trigonal Bi1 Se1 Sn1 (P3m1), Bi-site Pb (next to 3 Bi and 3 Se), 1 in 8 by rVV10 → substitutional energy 0.2 eV
hexagonal C2 Ga1 V3 (P6₃/mmc), Ga-site Sn, 1 in 8 by r²SCAN → substitutional energy 0.9 eV